Computed values

SrZrNi2Ga2 in Imm2, at 0.5 GPa; PET-OMat-S (machine-learned potential); V/N 19 Å³/atom
NiSi2 in Fm-3m, +1.5% uniaxial strain along [001]; LDA; lowest Γ-point phonon frequency excluding acoustic modes (imaginary reported as negative) 311.9 cm⁻¹
YScInN3 in P3m1, +1.2% shear strain between [11-20] and [0001]; PBE; average nearest-neighbor distance 2.320 angstrom; shortest N nearest-neighbour distance 2.268 angstrom; longest N bond length in the first coordination shell 2.410 angstrom
Ba₃Si₆N₂O₁₂ in P-3, uniaxial [1-100] strain of +2%; PBEsol; strain energy per atom 1.939 meV/atom; σ (uniaxial, tension positive) 2.452 GPa
Ga-II in I-43d; PET-OMat-S (machine-learned potential); energy relative to the Cmce phase 30.81 meV/atom
SnTe₂ (tin telluride) in Fd-3m; PET-OMat-S (machine-learned potential); lowest Γ-point phonon frequency excluding acoustic modes (imaginary reported as negative) 42.29 cm⁻¹
ordered W₀.₅Mo₀.₅Te₂ in P-6m2; optB88-vdW; formation enthalpy -0.1 eV/atom
TlBiSe2 in R-3m; r²SCAN; V/N 30 Å³/atom
AgBF₄ in Cmcm, keeping the NaBF₄ lattice; r²SCAN (remark: doubtful); directionally averaged hole effective mass (harmonic mean) 7.842 m0
Hf₂SnSiO₈ in Pmmm; HSE06@PBE; calculated Eg 4.1 eV
SnPbSeTe in P4/mmm, uniaxial [110] strain of -1%; LDA; mean lateral strain ε_lat 0.039 %
ordered Hf₀.₅Ti₀.₅B in P2₁/m, (001) biaxial strain, ε = -1%; PBE; electronic density of states near the Fermi level (within about 0.2 eV) 0.501 states/eV per atom; strain energy per atom 3.735 meV/atom; average in-plane stress (σxx + σyy)/2 (tensile > 0) -4.626 GPa